Calculated properties

orthorhombic Ge6 Pb1 Si1 (space group Amm2) by SevenNet-0 (machine-learned potential) → volume 25.8 Å³/atom
tetragonal lead(II) oxide (space group P4/nmm), nanosheet, N = 4 layers by r2SCAN+rVV10 → ionization energy 4.35 eV
trigonal Nb1 Re1 Si1 (space group P31m), antimony dopant on a silicon site (Sb_Si) (6-fold site), on 1 of 9 sublattice sites by PBE → substitution energy 2.84 eV
trigonal Ga3 N4 Y1 (space group P3m1), germanium dopant on a nitrogen site (Ge_N) (site 1 of 4), 6.25% Ge doping by LDA → net spin moment of the cell 1.001 μB, largest spin moment on one atom 0.462 μB